Computed values

## substitutional H on an O site (H_O) in low-density amorphous InGaZnO4 (4.75 g/cm³), charge state +1, H bonded to Ga (1.58 Å) and In (2.43 Å), closest O 2.68 Å away from H
r2SCAN meta-GGA results
remark: a learned potential made the glass; this method's wavenumbers just missed their lab check
highest hydrogen mode frequency, harmonic: 1810 cm⁻¹
QB(H): -0.45 e